Q: What does r2SCAN meta-GGA give for Se-doped In₂O₃ (Ia-3, 4.8×10²⁰ cm⁻³, 1.04% of O sites substituted) (periodic array of neutral dopants, at the undoped r2SCAN lattice, site symmetry 1) (remark: not checked against measurements)?
A: The mean nearest-neighbor distance of Se is 2.497 Å, the shortest nearest-neighbor distance of Se is 2.415 Å, the longest nearest-neighbor distance of Se is 2.571 Å, the displacement of Se from the lattice site is 0.31 Å and the mean nearest-neighbor distance of the replaced atom in the undoped host is 2.188 Å.